Simulation summary

At the r2SCAN+rVV10 level, Re_5/ML-MoSe2 (ML = monolayer) (putative global minimum, unreacted with the surface) (remark: this method missed its lab check) shows a formation energy per atom with respect to bulk metal of 3.70 eV and an Eb/n relative to isolated gas-phase atoms (positive = bound) of 4.26 eV.